{"formula": "LaNbMnGe2", "sg": "I-4m2", "xc": "r2SCAN", "interband ε_2 at 3 eV": 13, "interband ε_2 at 5 eV": 10}
{"formula": "TlH3As4O12", "sg": "P1", "xc": "r2SCAN", "E_hull [meV per atom]": 0.0, "crystal binding energy relative to isolated atoms [eV per atom]": 3.94, "crystallographic density D_x [g cm⁻³]": 4.61, "DFT+SOC formation energy [eV per atom]": -1.194}
{"formula": "Ca2Te3Y", "sg": "Immm", "xc": "r2SCAN+rVV10", "nearest-neighbour bond length d(Y–Te) [Å]": 3.10, "nearest-neighbour bond length d(Ca–Te) [Å]": 3.12}
{"formula": "Ca2Ni6P5", "sg": "I4/mmm", "xc": "r2SCAN", "remark": "metallic, and in good metals electrons carry most of the heat", "electronic thermal conductivity κ_e at 300 K estimated using the Wiedemann-Franz law [W m-1 K-1]": 30, "bulk modulus divided by modulus of rigidity": 1.76, "longitudinal elastic wave velocity (v_l) [km s⁻¹]": 6.61, "shear wave velocity [km s⁻¹]": 3.75, "average speed of sound [km s⁻¹]": 4.17, "Debye temperature [K]": 522, "amorphous limit of the lattice thermal conductivity [W m-1 K-1]": 1.4}